Ta-doped 2H-MoS$_{2}$ (P63/mmc, 12.5% of Mo sites substituted, 2.3×10²¹ cm⁻³), layered bulk crystal, periodic neutral dopants, pristine r2SCAN+rVV10 cell, no SOC
functional: LAK on r²SCAN+rVV10 geometries
remark: not checked against measurements
VBM shift upon doping, with host-core alignment: 0.244 eV
fraction of spectral weight preserved at the valence band edge: 90 %
Ta character of the VBM: 8.3 %
CBM energy of the doped crystal relative to the pristine CBM, after alignment at the host cores: 0.101 eV
unfolded spectral weight of the conduction band minimum: 89 %
atom-projected weight of Ta at the conduction band edge E$_{C}$: 1.2 %

NH$_{2}$/NH-terminated amorphous Si$_{3}$N$_{4}$ (4.3 NH$_{2}$/nm², 4.3 NH/nm²), reaction [C2H2N3]* + Ru(EtCp)2 → EtCp* + [C2H2N3]Ru(EtCp) (Ru(EtCp)2 = bis(ethylcyclopentadienyl)ruthenium) at a full inhibitor layer of 1,2,4-triazole (bound by triazole + NH2* → C2H2N3* + NH3; 3.4 per nm²), A = 1.16 nm², P = 10 Pa
functional: transition-state theory on optB88-vdW//r²SCAN+rVV10
remark: not checked against measurements; from a constrained structure, not a true saddle; its edge-sharing tetrahedra may be unusually reactive; one patch of a glass that a learned potential made; the final products' energy is unknown; the slab has a lower form; with estimated vibrations
log10 of net reaction events per site per second at 150 °C, disregarding competing reactions: -45.1
log10 of net reaction events per site per second at 250 °C, disregarding competing reactions: -36.8
log10 of net reaction events per site per second at 350 °C, disregarding competing reactions: -31.1

Si vacancy on Ni/Si-terminated fluorite NiSi2(331), ideal bulk truncation, energetically most favorable termination
functional: r²SCAN + transition-state theory with r²SCAN vibrations
remark: this method missed its lab check on pure metals' adatoms; which defect holds an off-stoichiometry is unsure; this ideal face wouldn't be stable in equilibrium
base-10 logarithm of the surface mass-transport coefficient δD in cm³ s⁻¹ across [$\bar{1}$10] at 100 °C, stoichiometric material: -47.6
base-10 logarithm of the surface mass-transport coefficient δD in cm³ s⁻¹ across [$\bar{1}$10] at 300 °C, stoichiometric material: -33.5
base-10 logarithm of the surface mass-transport coefficient δD in cm³ s⁻¹ across [$\bar{1}$10] at 400 °C, stoichiometric material: -29.6

Au (Fm-3m), Cu on Au's site at the top of the slip by 1/6[11-2] on (111)
functional: PBEsol on r²SCAN geometries
remark: not checked against measurements
segregation energy at the site closest to the fault plane (negative = bound): 0.051 eV
E$_{seg}$ at the most stable site near the fault, negative for binding: 0.000 eV

non-crystalline Ta$_{2}$O$_{5}$ with 4.7 surface OH groups per square nanometer, reaction O-H* + Hf(NMe2)4 → O-Hf(NMe2)3* + HNMe2 (Hf(NMe2)4 = tetrakis(dimethylamido)hafnium) at a full inhibitor layer of aniline (bound by aniline + OH* → C6H6N* + H2O; 3.9 per nm²), less one molecule per cell,, A = 1.27 nm², P = 10 Pa
functional: transition-state theory on rev-vdW-DF2//r²SCAN+rVV10
remark: not checked against measurements; from a constrained structure, not a true saddle; one patch of a glass that a learned potential made; the slab has a lower form; the top may be a constrained point on the way into the layer; with estimated vibrations
activation energy for reaction out of the adsorbed state from the Arrhenius equation at 250 °C: 0.31 eV
base-10 logarithm of the unimolecular rate constant from the adsorbed state in s⁻¹ at 250 °C: 5.5
log10 of the backward rate constant (s⁻¹) at 250 °C: 3.9
decadic logarithm of the reaction probability per incident molecule at 250 °C: -8.3

elementary step Rh(C$_{2}$H$_{5}$)(CO)$_{2}$* + H* → Rh(CO)$_{2}$* + C$_{2}$H$_{6}$* on Al/Rh-terminated RhAl(110)
functional: harmonic transition-state theory on RPBE//rev-vdW-DF2
log10 of the forward rate constant in site⁻¹ s⁻¹ at 200 °C and unit coverages: 7.3
log10 of the forward rate constant in site⁻¹ s⁻¹ at 300 °C and unit coverages: 8.3
log10 of the forward rate constant in site⁻¹ s⁻¹ at 400 °C and unit coverages: 8.9
common logarithm of the rate constant of the back reaction in s⁻¹ per site, at 300 °C and unit coverages: 0.4

isolated neutral Mo–Cs atom pair, lowest electronic state found, relative to the separated-atom limit
functional: scalar-relativistic PBE0
remark: not checked against measurements
pair interaction energy at an interatomic distance of 0.35 Å: 8724.1 eV
pair interaction energy at an interatomic distance of 0.4 Å: 6010.3 eV
pair interaction energy at an interatomic distance of 0.45 Å: 4333.6 eV
pair interaction energy at an interatomic distance of 0.5 Å: 3222.5 eV
pair interaction energy at an interatomic distance of 0.6 Å: 1846.7 eV
pair interaction energy at an interatomic distance of 0.7 Å: 1072.3 eV

near-interface Ga dangling bond backed by three As, Al$_{2}$O$_{3}$ on In$_{0.5}$Ga$_{0.5}$As(110), In$_{0.5}$Ga$_{0.5}$As side, 1.1 Å from interface 1, i.e. the upper (110) face of In$_{0.5}$Ga$_{0.5}$As meeting Al$_{2}$O$_{3}$
functional: HSE06
remark: one site in one model; shallow levels aren't counted
stable charge state for E$_{F}$ from E$_{V}$ to E$_{C}$ in In$_{0.5}$Ga$_{0.5}$As: 1 e

clean Mo(110), surface Mo atom (bonded to 10 Mo, and to Co of the adsorbate; 0.1 Å above the adsorbate-free surface's top heavy atom; one of 3 alike) beside the adsorbed product of the step Co(C5H5)(CO)* → Co(C5H5)* + CO* (earlier: CoCp(CO)2 dissociates at its bond to CO), at a coverage of 0.89/nm²
functional: RPBE ΔSCF on r²SCAN+rVV10 geometries
remark: its lab check passed, but had no case like this; the product may have lower forms
Mo 3d5/2 binding energy (referenced to the Fermi level, calibrated to one measured line): 227.81 eV
XPS chemical shift of Mo 3d5/2 from the substrate component: -0.08 eV

amorphous In-Ga oxide (In:Ga = 1:1), O atom (bonded to 2 In and 1 Ga; 3.07 Å from the defect) at an O vacancy (charge 0; the missing O was bonded to 4 In; nearest metals In at 1.7 Å, In at 2.1 Å, In at 2.5 Å, In at 2.6 Å and Ga at 3.8 Å)
functional: r2SCAN
remark: such values missed their lab check; a learned potential made the glass; includes a lasting rearrangement of the glass
¹⁷O C_Q: 4.13 MHz
quadrupolar asymmetry: 0.28

aqueous cleavage of the B-N bond of B(OH)2-NHBH2 (a cluster model of boron nitride) by acid hydrolysis with H3O⁺, 3 additional explicit water molecules, 1 M etchant, associative mechanism
functional: r²SCAN-D4/SMD//B3LYP-D4
remark: this method missed its lab check; the change with temperature is unreliable; probably too high, as the hydronium must stay beside the bond
decadic logarithm of the Eyring–Polanyi rate per bond in s⁻¹ at 80 °C with etchant at 1 mol dm⁻³: -2.7
decadic logarithm of the Eyring–Polanyi rate per bond in s⁻¹ at 160 °C with etchant at 1 mol dm⁻³: -1.6

B4 zinc monoxide, pair made of Zn-site Cu and a H interstitial defect, charge +1, Cs symmetry, local vibrational mode: the 4th highest of 4, mostly of atoms other than the defect's H, in a phonon gap
functional: r2SCAN
normalized kinetic energy distribution (KED) weight in the mode for a neighboring O atom 0.97 Å away from the defect's H: 0.71
kinetic energy distribution (KED) fraction for one zinc atom in the vicinity of the defect: 0.09
fraction of the mode's kinetic energy localized on the defect's H atom: 0.06
fraction of the mode's kinetic energy on a Cu atom 1.95 Å from the defect's H atom: 0.02

HCHO_ads on ruthenium (0001)
functional: optB88-vdW//rev-vdW-DF2
remark: the same calculation in rev-vdW-DF2 missed its lab check
E$_{ad}$ (negative = bound): -1.36 eV
energy of formation from CH$_{4}$(g), H$_{2}$O(g) and H$_{2}$(g): 0.90 eV

the gas-phase reaction RuCp2 → RuCp + Cp
functional: a collision-limit estimate on ωB97M(2)//PBE0-D3(BJ)
remark: not checked against measurements; far from the other functionals
log10 of an upper bound on the high-pressure rate constant in s⁻¹ at 200 °C: -47.4
log10 of an upper bound on the high-pressure rate constant in s⁻¹ at 300 °C: -35.2
log10 of an upper bound on the high-pressure rate constant in s⁻¹ at 400 °C: -26.7

gas-phase dissociative electron attachment e⁻ + 1-C4F8 → CF2CFCF2⁻ + CF3, parent molecule: octafluoro-1-butene
functional: PBE0-D3(BJ)//ωB97X-D3(BJ)
remark: not checked against measurements
thermodynamic energy threshold E$_{thr}$ at 0 K: 2.21 eV

bare (001)-oriented monoclinic WO$_{3}$ surface, ordered monolayer of the thiol C10H5F17S (R-SH → RS* + H*, R = 1H,1H,2H,2H-perfluorodecyl, H* on a surface anion), 2-molecule cell, 3.69 molecules/nm²
functional: rev-vdW-DF2
remark: this kind of calculation missed its lab check; such changes were mostly too negative; protons moved, so the layer isn't quite the equation's product
ΔΦ (vacuum level shift, no band bending): -0.46 eV

the reaction TiBr4* → TiBr3* + Br* on N/Ti-terminated TiN(100)
functional: harmonic transition-state theory on rev-vdW-DF2
remark: this method missed its lab check on barriers
200 °C forward rate constant, log10(k/s⁻¹): 2.6
300 °C forward rate constant, log10(k/s⁻¹): 4.5
400 °C forward rate constant, log10(k/s⁻¹): 5.7
common logarithm of the rate constant of the back reaction in s⁻¹ per site, at 300 °C and unit coverages: 9.9
log10 of the probability of reaction per surface impingement from the gas at 300 °C: 0.0

restructured bare (001) surface of monoclinic HfO$_{2}$ following exchange of 0.9 oxygen atoms per nm² for 2 Cl apiece, reaction O(surface) + 2 HCl(g) → 2 Cl(surface) + H2O(g), lateral cell area of 1.05 nm²
functional: RPBE//r²SCAN+rVV10
remark: not checked against measurements
mean differential reaction energy over the range from zero to this coverage: -2.08 eV

the gas-phase dissociative ionization e⁻ + InMeI2 → InMeI⁺ + I + 2 e⁻
functional: PBE0-D3(BJ)//ωB97X-D3(BJ)
remark: not checked against measurements
thermodynamic energy threshold E$_{thr}$ at 0 K: 9.49 eV

diamond cubic elemental silicon, Zr interstitial defect, total magnetization (μB): 3 for q = +1, 2 for q = 0
functional: DD-r²SCAN
remark: the spin is unsure; from an extrapolated curve; such barriers missed their lab check, and real ones can be far lower
classical activation energy for electron capture at charge +1, from the CC diagram: 0.32 eV

decomposition of adsorbed SiI$_{3}$OCH(CH$_{2}$N(CH$_{3}$)$_{2}$)(CH$_{3}$) to adsorbed SiI$_{2}$OCH(CH$_{2}$N(CH$_{3}$)$_{2}$)(CH$_{3}$) and adsorbed I over the Ni/Si-terminated (111) surface of NiSi
functional: harmonic transition-state theory on RPBE//rev-vdW-DF2
remark: it probably has a faster way to split
200 °C forward rate constant, log10(k/s⁻¹): 8.8
300 °C forward rate constant, log10(k/s⁻¹): 9.6
400 °C forward rate constant, log10(k/s⁻¹): 10.1
common logarithm of the rate constant of the back reaction in s⁻¹ per site, at 300 °C and unit coverages: -1.5
log10 of the probability of reaction per surface impingement from the gas at 300 °C: -11.9

gas-phase dissociation GaMeF2 → GaMeF + F
functional: ωB97M-V//ωB97X-D3(BJ)
remark: not checked against measurements
bond dissociation energy D_0: 5.46 eV

layered hexagonal (held flat) AlN with Sc on 12.5% of the cation sites, stress-free, one quasi-random Al42Sc6N48 cell
functional: PBEsol
remark: not checked against measurements
energy relative to the wurtzite-type (B4) structure: 118.8 meV per formula unit

α-cristobalite SiO$_{2}$(101) surface with 2.4 trimethylsiloxy groups/nm² and 2.4 OH/nm², etch step (*O)Si(CH3)3 + H2O(g) → (*O)Si(CH3)2(OH) + CH4(g) (H2O replacing CH3), lateral cell area of 1.63 nm²
functional: r²SCAN+rVV10
zero-point energy contribution to the activation energy from the adsorbed state: -0.13 eV
ΔZPE of the transition state relative to the separated reactants: -0.01 eV
zero-point energy correction to the pre-reaction adsorption energy: 0.12 eV
ZPE(separated products) − ZPE(separated reactants): 0.03 eV